We ran GGA-PBEsol on MnRu2Al (space group I4/mmm) (-1% (001) biaxial strain) and found that its lattice constant a is 4.134 Å, its lattice constant c is 5.947 Å, its density is 9.282 g/cm³, its mean distance to the nearest neighbour is 2.546 Å, its shortest distance from Al to its first shell of neighbours is 2.546 Å and its longest distance from Al to its first shell of neighbours is 2.546 Å.
We ran GGA-PBE on V2MnNi3Ga2 (space group Pn-3m) and found that its lattice constant a is 5.787 Å.
When Hg2AsF (space group R3m) is calculated with GGA-PBE, the lattice constant a is 4.471 Å, the lattice constant c is 18.59 Å, the density is 7.664 g/cm³, the mean distance to the nearest neighbour is 2.545 Å, the shortest distance from As to its first shell of neighbours is 2.570 Å and the longest distance from As to its first shell of neighbours is 2.602 Å.
In the lab, unstrained CuGaS2 (chalcopyrite, I-42d) shows a density of 4.35 g/cm³. When CuGaS2 (space group R-3m) (+1.5% (0001) biaxial strain) is calculated with r²SCAN, the lattice constant a is 3.580 Å, the lattice constant c is 17.20 Å, the density is 5.152 g/cm³, the mean distance to the nearest neighbour is 2.511 Å, the shortest distance from Ga to its first shell of neighbours is 2.507 Å and the longest distance from Ga to its first shell of neighbours is 2.507 Å.